Simulation summary

Within HSE12s, La3OZn in Pm-3m is found to have a longitudinal speed of sound in a polycrystal of 4.188 km/s, a transverse speed of sound in a polycrystal of 2.385 km/s and an elastic Debye temperature of 267.6 K.
Within HSE06, Ba2SiS4 in Ama2 is found to have a density of 3.565 g/cm³, a mean distance to the nearest neighbour of 2.382 Å, a lattice constant a of 10.16 Å, a lattice constant b of 10.68 Å, a lattice constant c of 7.400 Å and a mean distance from the Ba site to its first shell of neighbours of 3.187 Å. As measured, Ba2SiS4 (orthorhombic, Pnma) has a density of 3.88 g/cm³ (direct density measurement).
FNa3Te in Pm-3m (-2.4% equibiaxial strain in (001)) was studied in HSE06, where its calculated smallest direct gap equals 3.498 eV, its energy relative to the unstrained cell equals 5.465 meV/atom and its mean in-plane stress, positive in tension equals -1.864 GPa.
Within HSE06+BSE, Mg3O4Zn in P-43m (under 8 GPa pressure) is found to have a refractive index at 589 nm with excitons of 1.863.
Within r²SCAN, CdCl2Mn in C2/m is found to have a net magnetic moment of 0.00 μB/atom.
Mg2O4Pd in Cmmm was studied in r²SCAN+D3(BJ), where its static dielectric constant equals 8.7.
Within HSE12, Co2PdSc3 in P4/mmm is found to have a net magnetic moment of 0.15 μB/atom.
Ca4P2IBr in P2/m was studied in HSE06 (remark: doubtful), where its mean electron effective mass equals 0.45 m_e.
Ir3Li3Si2SnTi3 in Imm2 was studied in PBEsol (remark: doubtful), where its mean electron effective mass equals 0.81 m_e.
Within LDA, Mg2OS in I-42d is found to have a volume of 15.8 Å³/atom.
Within r²SCAN, Ca4PbTe5 in I4/mmm is found to have a volume of 33.1 Å³/atom.
Al2Cu3Ni in Cmmm was studied in SevenNet-0 (machine-learned potential), where its formation energy equals -0.30 eV/atom.
Within MACE-MPA-0 (machine-learned potential), In5P4Sb in R3m (remark: without LO-TO splitting) is found to have a highest zone-center phonon frequency of 322 cm-1.
BeCd3Te4 in R3m was studied in PBEsol (remark: doubtful), where its mean electronic relative permittivity equals 8.556 and its long-wavelength refractive index (mean over directions) equals 2.925.
AsC2PTi4 in P-6m2 was studied in HISS, where its calculated band gap equals 0.00 eV.
Within r²SCAN, Pb2PtRhTi2 in P-6m2 is found to have a density of states within about 0.2 eV of the Fermi level of 0.692 states/eV per atom.